Simulation summary

crystal & space group & system & functional & remark & result \\
\hline
LiF & Fm-3m & O substituting for F, 1 in 16 & GGA-PBEsol & - & substitution energy 4.62 eV \\
Nb$_{2}$CSn MAX phase & #194 & P-for-C substitution, 1/8 substitution & GGA-PBEsol & - & electronic density of states near the Fermi level (within about 0.4 eV) 0.509 states/eV per atom \\
Pt2GeSi & Pmc21 & - & GGA-PBE & - & electronic density of states near the Fermi level (within about 0.2 eV) 0.226 states/eV per atom \\
Hf2ZrBC2 & P3m1 & Ti substituting for Zr, 1 in 4 & GGA-PBE & - & lattice parameter a 3.295 Å; c-axis lattice parameter 8.281 Å; mean dopant-site bond length (CN = 6) 2.312 Å; volume change per atom -1.707 % \\
MnTiSe3 & P1 & neutral Ti vacancy, 30-atom cell & DFT-LDA & - & electronic density of states near the Fermi level (within about 0.4 eV) 0.478 states/eV per atom; spin polarization P close to the Fermi level -2.46 %; net μ$_{spin}$ per cell 0.891 Bohr magnetons; highest spin moment of any atom 4.141 Bohr magnetons \\
rhombohedral ordered SnS$_{0.5}$Se$_{0.5}$ (11-20) & #166 & t$_{film}$ = 8.3 Å & HSE06 hybrid DFT & - & IP 4.84 eV \\
tetragonal Co1 O4 Sb1 (100) & #119 & t$_{film}$ = 5.9 Å & GGA-PBE & doubtful & net magnetization 0.43 μB per atom \\
monoclinic Co1 Ni1 Si2 (001) & #4 & t$_{film}$ = 8.9 Å & PET-OMat-S (machine-learned potential) & - & specific surface energy 1.17 J m⁻² \\